## B2 ruthenium monosilicide(1 1 0), 4.2 Å film
DFT-PBE results
work function Φ: 4.74 eV

## cobalt nickel cadmium germanide CoNiCdGe (space group P4mm), (1 1 0) surface, 4.0 Å film
DFT-PBEsol results
work function Φ: 4.55 eV